Computed values

| Compound | Space group | System | Method | Result |
|---|---|---|---|---|
| tetragonal titanium nitride (Ti4N5) | I4/m | - | r2SCAN | V/N 10 Å³ per atom |
| trigonal Nb2Ti2C3Cl2 | P-3m1 | - | phonons alone in r2SCAN, at 300 K | r2SCAN electron mean free path at 300 K 2.4 nm |
| tetragonal BeGeP2 | I-42d | - | r2SCAN | elastic shear modulus 71 GPa; modulus of elasticity 169 GPa |
| orthorhombic BaMgTe2O6 | Pnma | - | r2SCAN | B0 27 GPa |
| rhombohedral holmium osmium iridium phosphide (HoOs3IrP12) | R-3 | temperature: 300 | r2SCAN | 4ph share of heat-carrying phonon scattering at T = 300 K in r2SCAN 11 %; mean free path above which phonons carry half of the heat at 300 K (Boltzmann transport, r²SCAN) 14.3 nm |
| In4Te7Se3 | Pm | - | r2SCAN+rVV10 with the gap of HSE06, with independent particles | n_max at 1550 nm 3.95 |
| monoclinic CdCu2GeSe2S2 | C2 | - | r2SCAN | ΔHf -0.5 eV atom⁻¹ |
| hexagonal nickel silicide (Ni5Si3) | P63/mcm | - | r2SCAN | calculated bandgap energy 0.0 eV |